Calculated properties

Formula	Symmetry	System	Method	Remark	Result
elementary step SiI2OCH(CH2N(CH3)2)(CH3)* → SiI2* + dmap* on Ni/Si-terminated NiSi(010), axis setting b < a < c	-	dmap: 1-dimethylamino-2-propoxide	r2SCAN+rVV10//rev-vdW-DF2	the same calculation in rev-vdW-DF2 missed its lab check; the surface itself rearranges	energy barrier for the surface reaction from the adsorbed initial state 0.56 eV
a-InGaZnO (In:Ga:Zn = 1:4:1)	-	O atom (bonded to 2 Ga and 1 Zn; 3.11 Å from the defect) at interstitial H (charge -1; as a hydroxyl; nearest metals Ga at 2.4 Å, Ga at 2.7 Å, In at 2.8 Å, In at 3.0 Å and Ga at 3.1 Å)	LAK on r2SCAN geometries	such values missed their lab check; a learned potential made the glass; metals trap two of the electrons, and in HSE06 such forms are almost never as stable as charge +1	nuclear quadrupole coupling constant C_Q of ¹⁷O 4.66 MHz
initially bare diamond(100), with symmetric dimers (2×1), after adsorbing 11.9 HF per nm²	-	removal of one surface atom as CF(g), surface unit cell of 1.01 nm²	rev-vdW-DF2//r2SCAN+rVV10	not checked against measurements; an upper bound; r2SCAN+rVV10's magnetism here may be an artefact	removal energy of the most easily removed site found, with surface species providing any ligands 9.01 eV
amorphous In-Ga-O with In:Ga = 2:1	-	O atom (neighbours Ga at 1.92 Å (which has 3 O), In at 2.19 Å (6 O), In at 2.21 Å (5 O), In at 2.42 Å (6 O); 2.7 Å from the defect) at an O vacancy (charge 0; the missing O was bonded to 2 In and 2 Ga; nearest metals Ga at 1.6 Å, Ga at 1.7 Å, In at 2.6 Å, In at 2.8 Å and Ga at 3.4 Å)	HSE06 ΔSCF on r2SCAN geometries	not checked against measurements; a learned potential made the glass; includes a lasting rearrangement of the glass	O 1s core-level shift (CLS) from the mean O binding energy in the pristine film 0.58 eV
m-HfO2(-111), clean before modification, with 6.9 O nm⁻² converted to 2 Br each	-	reaction O(surface) + Br2(g) → 2 Br(surface) + 1/2 O2(g), surface unit cell of 1.31 nm²	r2SCAN+rVV10	not checked against measurements; a rebuilt layer, which a real surface needn't reach	average ΔE of reaction over the coverage range from zero to the present coverage 0.74 eV
amorphous In-Zn-O with In:Zn = 5:1	-	O atom (bonded to 4 In; 3.46 Å from the defect) at an O vacancy (charge 0; the missing O was bonded to 4 In; nearest metals In at 1.9 Å, In at 1.9 Å, In at 2.3 Å, In at 2.4 Å and In at 3.8 Å)	DFT-r2SCAN	not checked against measurements; a learned potential made the glass; it may ionize in a larger cell; with the core hole its sign may differ	initial-state O 1s core-level shift (CLS) from the mean O binding energy in the defect-free film 0.19 eV; ΔEB(O 1s, initial state) with respect to the same site in the defect-free cell -0.10 eV
amorphous Ga-Zn-O with Ga:Zn = 5:1	-	O atom (of a hydroxyl; neighbours Ga at 1.87 Å (which has 4 O), Zn at 2.01 Å (4 O), Zn at 2.19 Å (5 O); H at 1.027 Å; 1.03 Å from the defect) at interstitial H (charge -1; as a hydroxyl; nearest metals Ga at 2.4 Å, Zn at 2.5 Å, Zn at 2.5 Å, Ga at 2.6 Å and Ga at 2.7 Å)	LAK on r2SCAN geometries	such values missed their lab check; a learned potential made the glass; metals trap two of the electrons; includes a lasting rearrangement of the glass	nuclear quadrupole coupling constant C_Q of ¹⁷O -3.53 MHz; EFG tensor asymmetry 0.43
dissociation of adsorbed CH3I to adsorbed CH3 and I on Sc/Si-terminated ScSi(010) (unit cell with c < a < b)	-	-	harmonic transition-state theory on RPBE//rev-vdW-DF2	-	log10 of the forward rate constant in s⁻¹ at 200 °C 12.1; log10 of the forward rate constant in s⁻¹ at 300 °C 12.3; log10 of the forward rate constant in s⁻¹ at 400 °C 12.5; lg(k_rev/s⁻¹) at 300 °C, site-normalised, unit coverages -7.9; log10 of the reactive sticking coefficient at 300 °C -0.2
ZrHfO4	Pc	Y_Hf, polar orthorhombic structure, Hf and Zr in alternate (001) atomic planes, charge +1, spin quantum number 1, close to C1 point symmetry	DFT-HSE06	a lower, rearranged state exists; the defect's images may have set the spin's place	integrated spin density summed over all Hf sites -0.04 electrons; integrated spin density summed over all O sites 2.08 electrons; integrated spin density summed over all Y sites 0.00 electrons; integrated spin density summed over all Zr sites -0.04 electrons
amorphous Ga-Zn oxide (Ga:Zn = 2:1)	-	O atom (bonded to 3 Ga; 3.51 Å from the defect) at an O vacancy (charge 0; the missing O was bonded to 3 Ga; nearest metals Ga at 1.4 Å, Ga at 1.9 Å, Ga at 2.7 Å, Zn at 3.2 Å and Ga at 3.5 Å)	LAK on r2SCAN geometries	such values missed their lab check; a learned potential made the glass	nuclear quadrupole coupling constant C_Q of ¹⁷O 4.07 MHz
SiO2(10-10) (α-quartz) hydroxylated with 7.6 vicinal silanols per nm²	-	surface O atom (bonded to H and Si, and to In of the adsorbate; donating an H bond to O; level with the adsorbate-free surface's top heavy atom) beside the adsorbed product of the step O-H* + InMe3 → O-InMe2* + CH4, at a coverage of 0.76/nm²	PBEsol ΔSCF on r2SCAN+rVV10 geometries	its lab check passed, but had no case like this; the product may have lower forms	EB(O 1s) (adsorbate-free surface E_vac = 0, calibrated to one experimental line) 538.64 eV; ΔEB(O 1s) relative to the substrate line 0.56 eV
Si3H8 adsorbed on Si-terminated NbSi2(10-12) precovered with 5.2 I per nm²	-	1.53 nm² surface supercell	rev-vdW-DF2	this method missed its lab check on clean surfaces; an adsorbed state may be short-lived	surface binding energy of the adsorbate, Eb (negative if bound) -0.56 eV
4H-SiC	P63mc	Si on C's site next to Ti on Si's site, 4H polytype, charge +3, spin 1/2, on the quasi-cubic site of C and the quasi-cubic site of Si, about Cs symmetry, nucleus: Ti with 2 Si at 2.25 to 2.29 Å and 4 C at 2.33 to 2.63 Å, part of the defect and with the most spin	r2SCAN on HSE06 geometries	transition-metal guests' couplings missed their lab check; the ground state is unsure; much of the isotropic part may be the PAW potential's error; the orbital term is left out, and may be large; in a test radical the isotropic part was over 25% off the all-electron value	⁴⁷Ti Fermi contact term a_iso -1.51 MHz
beta-Ga2O3	C2/m	Bi on Ga's site, on the Ga site with 6 O neighbours at a mean 2.00 Å, net spin 0 μB at charge +2 and 1 μB at charge +1	DFT-r2SCAN	such barriers missed their lab check, and real ones can be far lower	Marcus-theory energy barrier to electron capture, initial charge +2 0.17 eV
GaCl3 adsorbed on bare monoclinic ZrO2(-111)	-	coverage 0.75 per nm², intact	r2SCAN+rVV10	not checked against measurements; counts from the monomer, though the vapour can be largely dimers	adsorption energy, negative when adsorption is favourable -2.96 eV
Ir	Fm-3m	Pd randomly substituted for Ir, concentration of 2.9 per 100 host sites	DFT-PBEsol	-	minimum Pd–Pd nearest-neighbor distance 2.71 angstrom; closest Pd···Ir contact 2.70 angstrom; minimum Ir–Ir nearest-neighbor distance 2.66 angstrom
otherwise H-passivated Ge(001)-2×1 surface	-	reaction Br* + H* → HBr(g) (recombinative desorption) at facing atoms of two dimer rows (Ge-Br and Sn-H), surface cell area 2.56 nm²	r2SCAN+rVV10	not checked against measurements; a state with two lone dangling bonds may have a lower, spin-polarized form	energy change of reaction, final state = separated products 2.24 eV
Si	Fd-3m	interstitial lithium at a coherent (111) twin boundary, charge q = +1, vs. its ground-state bulk site	PBEsol on rescaled r2SCAN geometries (VASP)	not checked against measurements	E_seg (0.0 Å from the fault midplane, coordinated by 6 Si) -0.140 eV
Au on Cu's site in amorphous Cu50Zr50	-	mean over sites	DFT-r2SCAN	a learned potential made the glass	Au magnetic moment 0 μB; minimum interatomic distance to Au 2.61 angstrom
Al3GaP4	P-43m	Pt_Al, ordered alloy	DFT-HSE06	spin-orbit coupling matters here, and is left out; less sure for a partly filled d or f shell; a charge may not be stable	(2+/+) thermodynamic transition level above the valence band edge 0.01 eV; (2+/+) thermodynamic transition level below the conduction band edge 2.30 eV
the reaction 5 Ti(CH3)2Cp2(g) + 13 Si2H6(g) → Ti5Si3(s) + 10 cyclo[CH(SiH3)CHCHCHCH](g) + 5 C2H4(g) + 3 H2(g) + 13 SiH4(g)	-	-	RPBE//rev-vdW-DF2	this method missed its lab check, putting depositions too far uphill	reaction energy (electronic) 4.64 eV; reaction free energy ΔG(T = 200 °C, pi = 1 bar for each gas) -4.67 eV; reaction free energy ΔG(T = 300 °C, pi = 1 bar for each gas) -6.34 eV; reaction free energy ΔG(T = 400 °C, pi = 1 bar for each gas) -7.97 eV
gaseous Mo(iPrCp)2H	-	name: hydridobis(isopropylcyclopentadienyl)molybdenum	G0W0@ωB97X-D3(BJ)//ωB97X-D3(BJ)	not checked against measurements	BE of occupied level 13 (levels counted from the highest, degeneracies grouped) 12.9 eV; BE of occupied level 14 (levels counted from the highest, degeneracies grouped) 13.1 eV; BE of occupied level 15 (levels counted from the highest, degeneracies grouped) 13.4 eV; BE of occupied level 16 (levels counted from the highest, degeneracies grouped) 13.7 eV; BE of occupied level 17 (levels counted from the highest, degeneracies grouped) 13.9 eV; BE of occupied level 18 (levels counted from the highest, degeneracies grouped) 14.6 eV
SiH3* on Co/Si-terminated CoSi(100) precovered with 6.8 CH3/nm²	-	1.17 nm² surface supercell	rev-vdW-DF2	-	nearest-neighbour Si_ads–Co_surf distance 2.26 angstrom; shortest adsorbate-surface Si-Si bond length 2.67 angstrom; nearest-neighbour H_ads–Co_surf distance 1.58 angstrom; d_max(Si-H) within the adsorbate 1.71 angstrom
SiClCH3* → SiCH3* + Cl* on Co/Si-terminated CoSi2(110)	-	-	rev-vdW-DF2	-	length of the breaking Si-Cl bond in the transition state 2.62 angstrom; transition-state imaginary-mode wavenumber with immobile slab atoms, sign dropped 105 cm-1; transition-state net Bader charge of the adsorbate -0.18 e; ΔZPE‡ (forward) -0.02 eV